zinc-blende Si0.5Ge0.5, complex formed by substitutional P on the Ge site and substitutional Sb on the Si site (P_Ge–Sb_Si), an ordered alloy, charge +1, spin 1/2, about C3v symmetry, nucleus: Sb with 3 Ge at 2.61 Å and 1 P at 2.76 Å, part of the defect, 2.76 Å from the atom with the most spin by hybrid DFT (HSE06) (remark: the isotropic part lacks core polarization) → A_iso(¹²¹Sb) 3036 MHz, anisotropic HFCC A_dip(¹²¹Sb) (with A∥ = A_iso + 2A_dip) 125 MHz
cassiterite (SnO2), complex formed by substitutional Ga on the Sn site and substitutional Sb on the Sn site (Ga_Sn–Sb_Sn), charge +1, spin 1/2, about Cs symmetry, nucleus: Sb with 6 O at 1.97 to 2.01 Å, part of the defect, 4.88 Å from the atom with the most spin by hybrid DFT (HSE06) (remark: the isotropic part lacks core polarization) → A_iso(¹²¹Sb) -0.71 MHz, anisotropic HFCC A_dip(¹²¹Sb) (with A∥ = A_iso + 2A_dip) 0.16 MHz